Simulation summary

crystal, space group, case, theory, "calculated direct gap Eg,dir [eV]"
KNaMg2Ge4O10F2, "C2/m, monoclinic", in the unit cell of KNaMg2Si4O10F2, HSE06, 5.709
CsInCdBr6, "P312, trigonal", -, HSE06, 3.933